Crystal	Space group	System	Method	Remark	Result
clean Ta(110) surface	-	surface Ta atom (bonded to 10 Ta, and to O of the adsorbate; 0.1 Å above the adsorbate-free surface's top heavy atom; Ta-Ta 2.76 to 3.51 Å, Ta-adsorbate O 2.44 Å) beside intact adsorbed hexafluoroacetylacetone (enol), coverage 0.81 per nm²	r2SCAN on r2SCAN+rVV10 geometries	-	Ta Bader charge (ground state) -0.01 e; Bader charge on Ta in the core-hole state, including the charge of the hole -0.66 e
amorphous InGaZnO_x (In/Ga/Zn molar ratio 2/1/3)	-	Zn atom (bonded to 4 O; 2.70 Å from the defect) at an O vacancy with one H 3.6 Å away (charge -1; as H on metal; the missing O was bonded to 1 In, 2 Ga and 1 Zn; the metals nearest to the vacant site are Ga at 1.3 Å, In at 1.7 Å, Zn at 2.7 Å, Ga at 3.1 Å and Zn at 3.3 Å)	DFT (r2SCAN)	such values missed their lab check; a learned potential made the glass; metals trap two of the electrons, and in HSE06 such forms are almost never as stable as charge +1	⁶⁷Zn C_Q 29.5 MHz; EFG tensor asymmetry 0.63
an O vacancy with added N near the interface of amorphous HfO2 on amorphous SiO2 (model 2)	-	1.0 Å into the amorphous HfO2 from interface 1	DFT (r2SCAN)	one site in one model; includes a wider rearrangement of the stack; an unsure charge correction; the same calculation in HSE06 missed its lab check	(+5/+4) charge transition level above the a-HfO₂ VBM 0.55 eV; (+4/+2) charge transition level above the a-HfO₂ VBM 1.03 eV; (+4/0) charge transition level above the a-HfO₂ VBM 1.06 eV
the reaction AlH2(iPr-amd)* → AlH2* + iPr-amd* on Al/Cu-terminated η2-CuAl(001) (axes b < c < a)	-	iPr-amd: N,N'-diisopropylacetamidinate	rev-vdW-DF2	the barrier may be too low, as DFT didn't follow the whole path	Al–N distance in the transition state, breaking bond 3.07 Å; magnitude of the TS imaginary frequency with the slab atoms held fixed 6 cm^-1; q_ads(TS), net Bader charge -0.84 e; ZPE correction to the forward barrier -0.04 eV
amorphous GeS2	-	reaction S-S + H2O → S-OH + H-S of one molecule with one S-S bond, at one 2.06 Å bond picked as typical, with the attacked S bonded to 1 S and 1 Ge, and the leaving S to 1 S and 1 Ge at an angle of 102° to the bond	r2SCAN+rVV10	this method missed its lab check on reaction energies; a learned potential made the glass	reaction energy relative to the gas-phase molecule and the pristine glass (negative = exothermic) 0.62 eV
the reaction 2 Ni(tmeda)Cl2(g) + 7 Al(C2H5)3(g) → Ni2Al3(s) + 4 Al(C2H5)2Cl(g) + 2 tmeda(g) + 13 C2H4(g) + 13/2 H2(g)	-	tmeda: tetramethylethylenediamine	rev-vdW-DF2	this method missed its lab check, putting depositions too far uphill	reaction energy without zero-point or thermal corrections 4.85 eV; Gibbs reaction energy at 200 °C, all gases at 1 bar each -7.66 eV; Gibbs reaction energy at 300 °C, all gases at 1 bar each -9.84 eV; Gibbs reaction energy at 400 °C, all gases at 1 bar each -12.01 eV
clean Rh(111) surface	-	band of the in-plane vibration of H bonded to three Rh (the higher in wavenumber of 2 such; one mode per cell) at the reacting site after the step H2O → OH* + H* (H2O dissociates at a bond to H), 1.0 nm² cell	r2SCAN+rVV10	such values missed their lab check in r2SCAN+rVV10; the product may have lower forms	ω_harm 800 cm^-1; harmonic wavenumber with deuterium substituted for hydrogen 566 cm^-1
β-Si3N4(0001) with 6.0 NH2 and 6.0 NH per nm²	-	C atom (in C5CrO5; bonded to O and Cr; one of 5 alike) of the adsorbed product of the step Cr(CO)6 → Cr(CO)5* + CO, coverage 0.67 per nm²	PBEsol ΔSCF on r2SCAN+rVV10 geometries	its lab check passed, but had no case like this; the product may have lower forms; less sure, as electrons probably drifted into a level that the hole pulls down	C 1s core-level binding energy (CLBE, from the surface's pre-adsorption vacuum level, aligned to one measured peak) 290.84 eV
single Co atom adsorbed on a pseudomorphic Mo bilayer on Ru(0001)	-	-	RPBE	not checked against measurements; functionals disagree on its spin; the added element's arrangement is assumed	E_a for hopping along the fast-diffusion direction 0.222 eV; hopping diffusion barrier along the second easiest direction 0.416 eV
rutile GeO₂	-	Fe-on-Ge substitution, charge -1, spin 5/2, about D2h symmetry, nucleus: Fe with 6 O at 1.96 to 1.99 Å, part of the defect and with the most spin	hybrid DFT (HSE06)	transition-metal guests' couplings missed their lab check; the orbital term is left out, and may be large	⁵⁷Fe isotropic HFC constant -20.7 MHz; ⁵⁷Fe dipolar hyperfine parameter A_dip (A∥ = A_iso + 2A_dip) -0.05 MHz
gas-phase dissociative electron attachment e⁻ + SbCl2(OtBu) → SbCl2⁻ + OtBu	-	-	B2GP-PLYP-D3(BJ)//ωB97X-D3(BJ)	not checked against measurements; a ground state's spin is unsure	thermochemical onset at 0 K 1.39 eV
Ge–O bond cleavage in Ge(OH)₃-OGe(OH)₃ (a cluster model of GeO₂) by H₃PO₄ in aqueous solution	-	2 further explicit waters, etchant at 1 mol/L, associative path	PBE0-D3(BJ)/SMD//B3LYP-D4	this method missed its lab check; the change with temperature is unreliable	log10(k_Eyring/s⁻¹) per bond at 80 °C with 1 mol/L etchant 6.7; log10(k_Eyring/s⁻¹) per bond at 160 °C with 1 mol/L etchant 5.7
m-O₂Zr	-	N interstitial defect, net spin 1 μB at charge +2 and 0 μB at charge +1	DD-r2SCAN	such values missed their lab check	emission bandwidth at 0 K for electron capture by a center of charge +2 0.47 eV
silver migration along a Σ5 [001](310) symmetric tilt grain boundary of bcc-Mo	-	-	DFT (r2SCAN)	this method missed its lab check	Q ∥ [001] (incl. any defect formation) 2.53 eV; Q ∥ [13̄0] (incl. any defect formation) 2.76 eV; activation energy difference relative to bulk diffusion, along the easiest direction -1.42 eV; Q_gb,min − Q_bulk + E_seg -2.15 eV
amorphous Ga-Zn oxide (Ga:Zn = 2:1)	-	Ga atom (bonded to 4 O; 3.68 Å from the defect) at an O vacancy (charge +2; the missing O was bonded to 3 Ga; nearest metals Ga at 2.5 Å, Ga at 3.3 Å, Zn at 3.3 Å, Zn at 3.4 Å and Ga at 3.5 Å)	LAK on r2SCAN geometries	such values missed their lab check; a learned potential made the glass; includes a lasting rearrangement of the glass; the sign means little, as η is near 1	C_Q (e²qQ/h) of ⁷¹Ga 19.8 MHz
α-cristobalite SiO2(101) with 4.9 single silanols per nm²	-	reaction Ga-O-H* + GaMe3 → Ga-O-GaMe2* + CH4 (next cycle's ligand exchange; following O-H* + GaMe3 → O-GaMe2* + CH4 and then O-GaMe2* + H2O → O-GaMe(OH)* + CH4 and then O-GaMe(OH)* + H2O → O-Ga(OH)2* + CH4; the grafted Ga is bonded to one O and one OH of the surface), 1.63 nm² cell	HSE06-D3(BJ)//r2SCAN+rVV10	the starting surface has a lower form	calculated energy gap of the unreacted thin slab including surface states 7.13 eV; E_HOMO − E_vac of the slab before the reaction step -8.66 eV; lowest unoccupied eigenvalue of the slab prior to the step (E_vac = 0) -1.53 eV; calculated gap between the highest occupied and lowest unoccupied levels of the thin slab at the transition state (surface states included) 5.51 eV; calculated electronic gap of the thin slab model with its surface states following the reaction and release of any volatile product 5.96 eV; top of the slab's occupied states referenced to vacuum after the step once any gaseous product has left -7.35 eV
interstitial nitrogen impurity just beneath the (111) face of copper	-	the most weakly bound atom of an adsorbed layer of 9.9 N atoms/nm² (5 per cell), with the others left on the surface, most stable site 2.15 to 4.3 Å deep	rev-vdW-DF2	the layer reconstructs the surface, and other reconstructions may be lower; metastable, as a structure with two adatoms bonded lies lower	signed vertical distance of N above the clean slab's top atoms -2.95 Å; N–Cu nearest-neighbour distance 1.91 Å; r(N···N) to the closest other N in the layer 4.41 Å; QTAIM charge of N -1.13 e
amorphous-phase Ga₂O₃	-	O atom (bonded to 3 Ga; 2.96 Å from the defect) at an O vacancy (charge 0; the missing O was bonded to 3 Ga; nearest metals Ga at 1.4 Å, Ga at 1.8 Å, Ga at 2.2 Å, Ga at 2.8 Å and Ga at 3.0 Å)	DFT (r2SCAN)	such values missed their lab check; a learned potential made the glass	¹⁷O quadrupole coupling constant (C_Q) 5.32 MHz; EFG tensor asymmetry 0.27
amorphous oxide of In and Zn in the atomic ratio 1:5	-	Zn atom (bonded to 4 O at 1.91 to 2.04 Å) (the lower in coupling of 2 such), defect-free, quenched sample 3	DFT (r2SCAN)	such values missed their lab check; a learned potential made the glass	⁶⁷Zn C_Q 21.5 MHz; EFG tensor asymmetry 0.30
fluorinated α-Al₂O₃(11̄02) with surface densities of 8.2 nm⁻² terminal F and 8.2 nm⁻² bridging F	-	etch step *AlF + *O + HF(g) + HF(g) → *AlF-F + *O-H + HF(g), where F is shared with Al (HF splitting its H-F bond over AlF and O, with a second HF as the proton's relay), at a site with one Al that starts bonded to O at 1.83, O at 1.85, O at 1.88, O at 1.94, O at 2.00 and F at 1.93 Å, 1.22 nm² cell	r2SCAN+rVV10	the saddle covers only a later part of the step; the surface is metastable, as it has a lower form	Al-F distance at the transition state (a bond that the reaction forms) 2.72 Å; F-H distance at the transition state (a bond that the reaction forms) 1.54 Å; O-H distance at the transition state (a bond that the reaction forms) 0.99 Å; transition-state F-H bond length, shorter of the two bonds broken 0.97 Å; F···H distance in the TS, longer of the two bonds that break 1.85 Å
rhombohedral Bi₂Se₃	-	Ge-on-Se substitution, on the 6c site with 3 Bi neighbours at a mean 2.85 Å	r2SCAN+rVV10	this charge state isn't settled	germanium Bader net charge at a total defect charge of +4 0.65 e; germanium Bader net charge at a total defect charge of +3 0.61 e; germanium Bader net charge at a total defect charge of 0 0.03 e; germanium Bader net charge at a total defect charge of -1 -0.11 e; germanium Bader net charge at a total defect charge of -2 -0.15 e
tetragonal MoSi₂	I4/mmm	unsupported 1.19-nm-thick nanosheet with (101) faces, made, 12 atomic layers, both faces Si-terminated and cut 0.99 Å above the next Mo layer, with 7.4 Cl atoms/nm² adsorbed in an ordered layer on the top face	DFT (r2SCAN)	-	DOS at E_F per conductor atom 0.218 states/(eV atom)
c-Si	-	complex of a Te substitutional and a Te substitutional, charge +1, spin 1/2, about C3v symmetry, nucleus: Si with 4 Si at 2.36 Å, 4.48 Å from the atom with the most spin, mean of 3 alike	r2SCAN on HSE06 geometries	probably depends on the cell's size	∫(ρ↑ − ρ↓) dV over the atom's Voronoi cell 0.002 electrons
interstitial H in amorphous In-Ga-Zn oxide (In:Ga:Zn = 4:1:1)	-	Fermi level at the conduction band minimum, against ½H2	DFT (r2SCAN)	a learned potential made the glass; not checked against measurements	standard deviation of the formation energy over sites, charge state +1 0.22 eV